Simulation summary

PET-MAD-S 1.6 (machine-learned potential) run on Pb3MgSe4 (R-3m) finished: min. optical phonon freq. at Γ (imag. as negative) = 36.01 cm⁻¹